Crystal & Space group & Functional & Result \\
\hline
CuAlSiTe$_4$(110) & I$\bar{4}$ & r2SCAN+rVV10 & E$_{vac}$ − E$_{CBM}$ (semilocal DFT) 4.35 eV; VBM depth below vacuum (semi-local functional) 5.46 eV \\
BN: monolayer hexagonal BN with 3 C added and 1 N removed, structure a7bbf0 & - & PBEsol & net change in energy since the start -0.16 eV \\